First-principles data

calcium chlorite [P1̄]; r2SCAN+rVV10 (remark: without LO-TO splitting); top zone-centre optical mode 826 cm-1
IrRh₄Ge₃ [Pbam]; a learned potential, quasi-harmonic to first order, on a structure that the potential relaxed and DFT didn't; MLIP-predicted c-axis CTE at 300 K 16.9 10⁻⁶/K
ScTlS₂ [R3̄m], temperature: 600, bands: hse06, carriers: electrons, doping: 19; r2SCAN's bands fitted to HSE06's (with spin-orbit coupling); energy gap Eg of the band structure used, at the HSE06+SOC level 1.16 eV
Cu₂Te₃ [P3̄m1]; r2SCAN+rVV10; density 7.28 g cm⁻³; energy of cohesion 3.04 eV atom⁻¹; electronic DOS g(EF) 0.673 per eV per atom